Simulation summary

DFT (PBE) gives Ca4SiI2Br2 (space group P-42m) a highest zone-centre vibration of the computed cell of 230.9 cm⁻¹.